DFT results

According to r2SCAN, CuIr<sub>3</sub> [Cmmm, No. 65] (-1.2% axial strain in the [100] direction) has a calculated electronic band gap of 0.00 eV. According to r2SCAN, Cu2InAlS4 [I-42m] (-4.5% uniaxial strain along [001]) has a volume of 19.4 Å3/atom.